First-principles data

Task: estimate the PBE0-D3(BJ)//ωB97X-D3(BJ) result for the gas-phase dissociative electron attachment e⁻ + GaF3(NCMe) → GaF3⁻ + MeCN (NCMe: acetonitrile) (remark: not checked against measurements).
Answer: thermodynamic threshold energy at 0 K -0.71 eV

Task: estimate the CCSD(T)//ωB97X-D3(BJ) result for the gas-phase reaction e + MoOBr2 → MoOBr + Br⁺ + 2e (remark: not checked against measurements; some of this molecule's thresholds have a large triples correction).
Answer: thermodynamic threshold energy at 0 K 15.43 eV

Task: estimate the r²SCAN-D4//ωB97X-D3(BJ) result for the gas-phase ion-pair formation e⁻ + Si(O)MeCl → SiMeCl⁺ + O⁻ + e⁻ (remark: not checked against measurements).
Answer: thermodynamic threshold energy at 0 K 13.11 eV

Q: What does r²SCAN-D4//ωB97X-D3(BJ) give for the gas-phase ion-pair formation e⁻ + MoBr2(CO)4 → MoBr2(CO)3⁻ + CO⁺ + e⁻ (remark: not checked against measurements)?
A: The thermodynamic threshold energy at 0 K is 11.55 eV.

Task: estimate the r²SCAN-D4//ωB97X-D3(BJ) result for the process AgS(g) + e⁻ → Ag(g) + S⁺(g) + 2e⁻ (remark: not checked against measurements).
Answer: thermodynamic threshold energy at 0 K 12.81 eV

Q: What does CCSD(T)//ωB97X-D3(BJ) give for the gas-phase dissociative electron attachment e⁻ + TiH4 → TiH3⁻ + H (remark: not checked against measurements)?
A: The thermodynamic threshold energy at 0 K is 1.27 eV.

Q: What does B2GP-PLYP-D3(BJ)//ωB97X-D3(BJ) give for the gas-phase dissociative electron attachment e⁻ + Mo(EtCp)H2 → MoH2⁻ + EtCp (remark: not checked against measurements)?
A: The thermodynamic threshold energy at 0 K is 2.74 eV.

Q: What does CCSD(T)//ωB97X-D3(BJ) give for gas-phase dissociative attachment (e + WCl2(OH) → OH⁻ + WCl2) (remark: not checked against measurements; a ground state's spin is unsure)?
A: The thermodynamic threshold energy at 0 K is 3.03 eV.